Simulation summary

Calculations on an antiparallel bilayer of WS2 on MoS2 in AbA BaB stacking (sites lettered from the bottom, anions in capitals, strained to a common lattice, doped by two symmetric gates, carriers at 300 K, atoms held fixed) with rev-vdW-DF2 with spin-orbit coupling (remark: not checked against measurements) yield a p_1/p_tot (layers numbered from the bottom) at hole doping p_tot = 3×10¹³ cm⁻² of 0.43, a p_2/p_tot (layers numbered from the bottom) at hole doping p_tot = 3×10¹³ cm⁻² of 0.57, a p_1/p_tot (layers numbered from the bottom) at hole doping p_tot = 1×10¹³ cm⁻² of 0.42, a p_2/p_tot (layers numbered from the bottom) at hole doping p_tot = 1×10¹³ cm⁻² of 0.58, a p_1/p_tot (layers numbered from the bottom) at hole doping p_tot = 0.3×10¹³ cm⁻² of 0.41 and a p_2/p_tot (layers numbered from the bottom) at hole doping p_tot = 0.3×10¹³ cm⁻² of 0.59. Calculations on electron-impact dissociative attachment of TiOCl2 gas forming TiOCl and Cl⁻ with PBE0-D3(BJ)//ωB97X-D3(BJ) (remark: not checked against measurements) yield a thermochemical threshold at 0 K of 0.99 eV. Calculations on a C atom (in C7H9Ru; bonded to 2 H and 2 C) of the adsorbed product of the step O-H* + Ru(EtCp)(dmpd) → O-Ru(EtCp)* + Hdmpd (dmpd = 2,4-dimethylpentadienyl) on hydroxylated monoclinic HfO2(-111), with 2.3 terminal OH and 2.3 bridging OH per nm² (coverage 0.76 per nm²) with r2SCAN ΔSCF on r2SCAN+rVV10 geometries (remark: its lab check passed, but had no case like this; the product may have lower forms) yield a BE(C 1s) relative to E_vac of the surface prior to adsorption (single-line experimental calibration) of 290.29 eV. With rev-vdW-DF2//r2SCAN+rVV10, we obtain for the reaction O-H* + Hf(NEtMe)4 → O-Hf(NEtMe)3* + HNEtMe (Hf(NEtMe)4 = tetrakis(ethylmethylamido)hafnium) at a full inhibitor layer of acetic acid (bound by AcOH + OH* → C2H3O2* + H2O; 3.4 per nm²), less one molecule per cell, on OH-terminated amorphous SiO2 (4.1 OH nm⁻²) (simulation cell cross-section 1.45 nm²) (remark: not checked against measurements; one patch of a glass that a learned potential made; the slab has a lower form) a ΔE_rxn (separated reactants → adsorbed products) of -1.88 eV.